* diniobium nitride [P$\bar{3}$1m, #162], interstitial silicon diffusion: RPBE on r²SCAN geometries (remark: not checked against measurements; a lower, disordered structure isn't counted) migration barrier within the (001) plane 2.17 eV, 3D migration barrier 2.66 eV, E$_{sol}$ of Si at the highest saddle point (μ_Si = E$_{bulk}$) 5.37 eV, true interstitial energy above the ground-state configuration on a host lattice site 0.41 eV, direct interstitial hopping barrier (no intermediate substitutional configuration) 1.76 eV